Simulation summary

Calculations on MnFe₃Ge₂O₈ (space group R3m) with r2SCAN meta-GGA yield a formation energy of -1.6 eV/atom.

With r2SCAN meta-GGA, we obtain for L21 Fe₂CoGa a net magnetic moment of 1.8 μB/atom. As measured, it has a saturation moment per atom of 1.27 μB (L2_1).

With r2SCAN meta-GGA, we obtain for Mg₂Ni₃Si Laves phase a bulk modulus of 140 GPa.

With DFT (PBE), we obtain for TaRu (space group P2/m) a net magnetic moment of 0.0 μB/atom.

Calculations on GdMn₃V₄O₁₂ (space group Im3̄) with r2SCAN+U yield a net magnetic moment of 0.7 μB/atom.

Calculations on LiBe₂BS₄ (space group Pmn2₁) with DFT (PBE) yield a density of 2.30 g/cm³ and a cohesive energy of 4.36 eV/atom.

With r2SCAN+U, we obtain for ZnMoF6 (space group R-3) a density of 4.35 g/cm³ and an energy above competing phases of -25 meV/atom.

Calculations on LaPtP (space group P6₃/mmc) (no spin) with r2SCAN meta-GGA yield a volume of 21 Å³/atom.